PbLaN in P4/nmm by SevenNet-0 (machine-learned potential) (remark: without LO-TO splitting) -> highest Γ-point phonon frequency 454 1/cm
W4AuGeC2 in P-6m2 by r²SCAN (remark: without LO-TO splitting) -> highest Γ-point phonon frequency 637 1/cm